In-doped wurtzite GaN with In on 8.33% of cation sites, (0001) film at 0% biaxial strain, one quasi-random Ga44In4N48 cell, uniform polarization reversal through the layered hexagonal structure / PBEsol (remark: the same calculation in r2SCAN+rVV10 missed its lab check; real films switch at far lower fields) / theoretical intrinsic coercivity from the steepest slope of the polarization-reversal path, forward 43.6 MV/cm / homogeneous-switching coercive field from the path's steepest slope, backward 43.5 MV/cm
cubic boron arsenide, Cu on the B site, net spin 2 μB at charge 0 and 1 μB at charge -1 / HISS (remark: the spin is unsure; this method missed its lab check) / charge-state transition level (0/−) referenced to the VBM 0.52 eV / charge-state transition level (0/−) under the CBM 1.63 eV
(011̄2) face of α-AlF₃ after addition of one AlF₃ formula unit, reaction Al* + 3 F* + 2 N2H4(g) → AlF3(N2H4)2(g) at the added Al atom (originally bonded to 5 F), 1.92 nm² cell / r2SCAN+rVV10 (remark: not checked against measurements) / ΔE_overall per atom removed 0.48 eV
zirconium mononitride [Fm3̄m, cubic], under a constant hydrostatic pressure of 8 GPa, in shear on (110) along [1-10], other stresses relaxed, stress and strain counted from the hydrostatic state / r2SCAN (remark: past the first instability in r2SCAN) / strain along the plane normal under 14% shear 3.4 % / strain along the plane normal under 17.5% shear 5.4 % / strain along the plane normal under 21% shear 7.6 % / strain along the plane normal under 24.5% shear 9.8 %
amorphous TiB₂ with one added In atom, relaxed from the largest voids, mean over sites / RPBE on r2SCAN geometries (remark: the same calculation in r2SCAN missed its lab check; a learned potential made the glass; an estimate, as the glass settled further at some sites; some hops end in hardly any well; the glass settled further at some sites; single hops understate the barrier to diffusion) / E_sol at the TS of the minimum-barrier hop (vs. bulk In) 4.59 eV
tungsten mononitride [Pm3̄m, cubic], Bi on the N site, rich limits set by the pure elements or spontaneous vacancies, ignoring other compounds / optB86b-vdW on r2SCAN geometries (remark: not checked against measurements) / solution energy of Bi under W-rich conditions, relative to bulk Bi 8.35 eV / solution energy of Bi under N-rich conditions, relative to bulk Bi 9.43 eV
F-capped Si(111) with F bonded 1:1 to the top-layer Si atoms, Cl atom (in BCl2; bonded to B; one of 2 alike) of reacted BCl3 (split into BCl2F (with F from the slab, with no bond to the surface) and Cl (on Si)), coverage 0.87 per nm² / r2SCAN ΔSCF on r2SCAN+rVV10 geometries (remark: its lab check passed, but had no case like this; an idealized termination; other products may be lower) / Cl 2p3/2 binding energy (referenced to the vacuum level of the adsorbate-free surface, calibrated to one measured line) 206.09 eV
(100) surface of β-ZrF₄ with one ZrF₄ unit added, reaction Zr* + 4 F* + 2 PEt3(g) → ZrF4(PEt3)2(g) at the added Zr atom (originally bonded to 6 F), 1.54 nm² cell / ωB97M-V//r2SCAN+rVV10 (remark: not checked against measurements) / ΔE_overall per atom removed 0.25 eV
interstitial C close to the interfaces between SiO₂ and both polar basal faces of 4H-SiC (model 3), 1.9 Å into the 4H-SiC from interface 1, the Si face, (0001), of 4H-SiC against SiO2, bonded to 1 C + 2 Si at charge +2, bonded to 4 Si at charge -2 / HISS (remark: one site in one model; its depth differs with its charge; the same calculation in HSE06 missed its lab check) / (+2/+1) charge transition level above the VBM of 4H-SiC 0.77 eV
amorphous HfO2, reaction Hf-O + H2S → Hf-SH + H-O of one molecule with one Hf-O bond, at one 2.01 Å bond picked as typical, with the attacked Hf bonded to 5 O, and the leaving O to 3 Hf at angles of 104° and 137° to the bond, with the molecule beside it, before it reacts / r2SCAN+rVV10 (remark: a learned potential made the glass; other bonds change too) / interatomic distance from the attacked Hf center to the leaving-group O 2.03 angstrom / internuclear distance r between the attacked hafnium and the sulfur of the attacking molecule 2.76 angstrom / distance between the S of the molecule and the transferred H 1.35 angstrom / separation between the departing oxygen and the hydrogen being transferred 2.04 angstrom
the reaction iPr-amd* → CH3CH(CH3)NC(CH3)NC(CH3)CH3* + H* on Al-terminated Ni2Al3(10-11), iPr-amd: N,N'-diisopropylacetamidinate / harmonic transition-state theory on rev-vdW-DF2 (remark: this method missed its lab check on barriers) / log10 of the rate constant of the forward reaction in s⁻¹ at 200 °C 2.4 / log10 of the rate constant of the forward reaction in s⁻¹ at 300 °C 4.0 / log10 of the rate constant of the forward reaction in s⁻¹ at 400 °C 5.1 / common logarithm of the rate constant of the back reaction in s⁻¹ per site, at 300 °C and unit coverages 1.8
cubic Y2O3 [Ia-3], Al on Y's site next to Hf on Y's site, charge 0, C1 symmetry, local vibrational mode: the highest of 2 found about its light atoms, mainly a stretch of O-Al / r2SCAN (remark: its lab check passed, but had no case like this) / harm. freq. 692 cm^-1
In-Ga-Zn oxide (amorphous, 2:1:2 metal atomic ratio), In atom (neighbours O at 2.06, 2.13, 2.16, 2.17 and 2.25 Å; nearest metal Zn at 3.05 Å; 5.23 Å from the defect) at an O vacancy holding one H (charge 0; as H on metal; the missing O was bonded to 2 Ga and 1 Zn; nearest metals Ga at 1.7 Å, Zn at 1.9 Å, Ga at 2.3 Å, Zn at 3.0 Å and In at 3.4 Å) / r2SCAN (remark: not checked against measurements; a learned potential made the glass; it may ionize in a larger cell; this method's Ga and In couplings were 30 to 70% too small in two measured radicals; the isotropic part lacks core polarization; this form is never the stable one in HSE06) / a_iso(¹¹⁵In) 199 MHz / ¹¹⁵In hyperfine interaction along the principal axis of weakest coupling 198 MHz / intermediate-magnitude principal value of the ¹¹⁵In hyperfine tensor 198 MHz / ¹¹⁵In HFCC (largest-magnitude principal component) 200 MHz
amorphous In-Ga-Zn oxide (In:Ga:Zn = 1:2:1), Ga atom (bonded to 4 O; 3.09 Å from the defect) at interstitial H (charge -1; as a hydroxyl; nearest metals Ga at 2.4 Å, Zn at 2.6 Å, In at 3.0 Å, Ga at 3.1 Å and Ga at 3.5 Å) / LAK on r2SCAN geometries (remark: such values missed their lab check; a learned potential made the glass; it may ionize in a larger cell; metals trap two of the electrons, and in HSE06 such forms are almost never as stable as charge +1; the sign means little, as η is near 1) / gallium-71 quadrupolar coupling C_Q 16.4 MHz
N substituting for O at the 180° domain wall on (010) in ferroelectric orthorhombic (Pca2_1) HfO₂, with the tetragonal pattern kept and the polar layers in register, at +1% biaxial strain across the polar axis, charge -1, defect at (0.25, 0.75, 0.25) of the non-polar parent's cell, 3-fold O site, one defect per 53 Å² of wall, wall moving with oxygen staying in its cation tetrahedron / r2SCAN on r2SCAN+rVV10 geometries (remark: not checked against measurements) / energy barrier for moving the defect-free domain wall over the same wall area 0.330 eV
interstitial O near the a-Al₂O₃/a-InGaZnO₄ interface, 0.9 Å into the amorphous Al2O3 from interface 2, bonded to 2 O at charge +2, bonded to 3 Al at charge -2, Fermi level at the VBM of amorphous InGaZnO4, against O2 molecules / HSE06 (remark: one site in one model; not converged with the cell's size; not checked against measurements) / defect formation energy in charge state 0 1.02 eV
reaction Ir(MeCp)(cod)* → Ir(cyclo[CCH2CH2CHCHCH2CH2CH])(MeCp)* + H* on Ir(211) precovered with 7.7 CO per nm², 1.82 nm² cell, cod: 1,5-cyclooctadiene / optB88-vdW//rev-vdW-DF2 (remark: the same calculation in rev-vdW-DF2 missed its lab check on clean surfaces' barriers; it binds differently on the clean surface) / ΔΔE_TS (covered − clean, each vs. gas phase) 3.69 eV
the aqueous cleavage of the Ge-O bond of GeH(GeH3)2-OH (a cluster model of germanium) by H3PO4, 3 further explicit waters, etchant at 1 mol/L, associative path / ωB97M-V/SMD//B3LYP-D4 (remark: this method missed its lab check; the change with temperature is unreliable; rough, as its top isn't a saddle) / log10 of the pseudo-first-order Eyring rate constant per bond in s⁻¹ at 80 °C and 1 mol/L etchant 3.9 / log10 of the pseudo-first-order Eyring rate constant per bond in s⁻¹ at 160 °C and 1 mol/L etchant 3.9
Ge(100)-(2×1), with one SH and one H on each dimer, and every SH on the same side of the row, band of the symmetric Si-C stretch of CH3 bonded to Si (one mode per cell) at the reacting site after the step S-H* + SiMe3(NMe2) → S-SiMe3* + HNMe2, 1.3 nm² cell / PBEsol (remark: not checked against measurements; the product may have lower forms; rough, from few k-points) / IR intensity per cell summed over both in-plane directions 5.5 km/mol
beta-silicon carbide, vanadium on the C site, charge +1, 2 unpaired electrons, V relaxed off the site, like an interstitial beside a vacancy, no free-carrier scattering, 1e20 defects/cm³ / PBEsol (partly with r2SCAN force constants) + T-matrix and Boltzmann transport (remark: the same calculation in r2SCAN missed its lab check on dopants that give free carriers; the defect's scattering is probably a little low; leaves out scattering by the defect's spin or reorientation; may not be converged in the phonon mesh; sensitive to a small gap between the defect's levels) / κL at 200 K 189 W m⁻¹ K⁻¹ / κL at 400 K 120 W m⁻¹ K⁻¹ / κL at 600 K 91.5 W m⁻¹ K⁻¹
NiSi(010) (clean surface, Pnma indexing, b = shortest axis), C atom (bonded to O and Co, and to Ni of the surface; one of 2 alike) of intact adsorbed dicobalt hexacarbonyl tert-butylacetylene, coverage 0.44 per nm² / r2SCAN on r2SCAN+rVV10 geometries (remark: the thin slab distorts; the surface is metastable, as it has a lower form; partly dissociated, with a bond stretched by over 18%; a bond of the surface opens) / Bader effective charge of carbon in the ground state 0.76 e / final-state Bader charge of C, including the core-hole charge 0.06 e / gain in QTAIM electron population of the adsorbate due to the core hole (exaggerates the charge transfer) 0.95 / initial-state C 1s CLS range over like atoms (max − min) 0.30 eV
clean (1̄11) surface of ZrO₂ in the monoclinic phase, band of the Hf-Cl stretch of Cl bonded to Hf (one mode per cell) at the reacting site after the step HfCl4 → HfCl3* + Cl*, 1.3 nm² cell / rev-vdW-DF2 (remark: such values missed their lab check in r2SCAN+rVV10; the product may have lower forms; less sure, as it couples to atoms that were held) / harm. freq. 385 cm^-1
In-Ga-Zn oxide (amorphous, 1:1:4 metal atomic ratio), 9 O atoms (those within 4 Å of the defect) at interstitial H (charge -1; as H on metal; nearest metals In at 1.8 Å, In at 2.1 Å, Zn at 2.2 Å, Zn at 2.4 Å and Zn at 3.2 Å) / r2SCAN (remark: not checked against measurements; a learned potential made the glass; usually not the lowest form at this charge; without the cell's charged background, about 0.2 eV higher per unit of positive charge) / mean initial-state chemical shift in O 1s binding energy with respect to the same sites in the defect-free host -0.25 eV
(101) facet of SiO₂ in the α-cristobalite phase capped with 4.9 F per nm², C atom (bonded to 3 H and Si; one of 2 alike) of intact adsorbed SiMe2(NMe2)2, coverage 0.61 per nm² / HSE06 ΔSCF on r2SCAN+rVV10 geometries (remark: not checked against measurements) / carbon 1s core-level shift (CLS) vs. the C atom with 3 H and one Si as nearest neighbours in the free SiMe2(NMe2)2 molecule 0.99 eV
AlI₃* → AlI₂* + I* on NiAl(110), Al/Ni termination, 2.4 OCH(CH3)CH2NMe2 per nm² precoverage, 1.64 nm² cell, dmap: 1-dimethylamino-2-propoxide / harmonic transition-state theory on rev-vdW-DF2 (remark: this method missed its lab check on clean surfaces' barriers; it may split as it lands; the layer has a lower arrangement that the search missed; the saddle has no imaginary mode on a rigid slab; may be too fast, as any rise to the separated fragments isn't counted) / log10 of the rate constant of the forward reaction in s⁻¹ at 200 °C 8.3 / log10 of the rate constant of the forward reaction in s⁻¹ at 300 °C 9.0 / log10 of the rate constant of the forward reaction in s⁻¹ at 400 °C 9.5
the reaction SiH3N(CH3)2* → N(CH3)2* + SiH3* on Si-terminated IrSi(011) (axes b < a < c) precovered with 19.1 Ir per nm², 1.57 nm² cell / harmonic transition-state theory on rev-vdW-DF2 (remark: this method missed its lab check on clean surfaces' barriers; it may split as it lands; only an estimate, as no saddle converged; may be too fast, as any rise to the separated fragments isn't counted; a reactant or product has no intact minimum; further bonds break past the saddle) / log10 of the rate constant of the forward reaction in s⁻¹ at 200 °C 11.9 / log10 of the rate constant of the forward reaction in s⁻¹ at 300 °C 12.0 / log10 of the rate constant of the forward reaction in s⁻¹ at 400 °C 12.0
HfSiO4 [I41/amd], B on Si's site next to F on O's site, charge -1, spin 1/2, about Cs symmetry, nucleus: F with 2 Hf at 2.06 to 2.18 Å, part of the defect, 2.64 Å from the atom with the most spin / DD-PBE0 on HSE06 geometries (remark: this charge is never the stable one) / ¹⁹F isotropic hyperfine interaction A_iso -2.31 MHz / axial component b of the fluorine-19 hyperfine interaction (A∥ = a_iso + 2b) 1.57 MHz / Voronoi atomic spin population ρ 0.001 electrons
perovskite BaTiO3 with 2 Pb for Ba in 8 formula units, one quasi-random cell, stress-free, space group Cm, pseudocubic axes a ≤ b ≤ c, single domain at 0 K and fixed strain / LDA (remark: the same calculation in r2SCAN+rVV10 missed its lab check; seems to include a switch that may be irreversible; the cell is polar, so this may be a frozen ferroelectric's response) / dielectric constant along b between fields of ±1 MV/cm 258 / b-axis induced polarization at E = 1 MV/cm (stiffer bias polarity) 11.30 μC/cm² / volumetric capacitive energy density at 1 MV cm⁻¹ along b, for the field sign giving the smaller induced polarization 4.64 J/cm³ / b-axis polarization induced by a 1 MV/cm field of the softer polarity 34.21 μC/cm² / dielectric energy density at 1 MV/cm applied in the more easily polarised sense of the b axis 6.30 J/cm³
reaction (CH₃)₂NNH₂* → N(CH₃)₂* + NH₂* on Ru(0001) precovered with 2.5 acac per nm², 1.59 nm² cell, acac: acetylacetonate / harmonic transition-state theory on RPBE//rev-vdW-DF2 (remark: any barrier to entering the layer is left out; may be too fast, as any rise to the separated fragments isn't counted) / log10 of the reactive sticking coefficient at 300 °C, neglecting site blocking by the layer -10.1
cubic indium(III) oxide, complex of C on the O site and Ti on the In site, charge +2, C1 symmetry, local vibrational mode: the 2nd highest of 2, mainly a stretch of Ti-C / RPBE at r2SCAN's lattice (remark: its lab check passed, but had no case like this) / harm. freq. 690 cm^-1
SiH₃CH₃/CH₃-covered tetragonal WSi₂(112) (Si-terminated, 4.8 CH₃/nm²), 1.24 nm² cell / optB88-vdW//rev-vdW-DF2 (remark: the same calculation in rev-vdW-DF2 missed its lab check on clean surfaces) / binding energy to the surface (negative if bound) -0.31 eV / weakening of adsorption relative to the clean surface (positive if weaker) 0.07 eV
Al vacancy near the pseudomorphic Al₀.₅Ga₀.₅N/GaN(0001) interface, 6.0 Å into the Al0.5Ga0.5N from interface 2, the N face, (000-1), of GaN against Al0.5Ga0.5N, at a site bonded to 4 N / r2SCAN (remark: one site in one model; the defect moves or rebonds away from this site; a broken-symmetry spin state; the same calculation in HSE06 missed its lab check) / effective Hubbard correlation energy U of the defect at charge +1 0.19 eV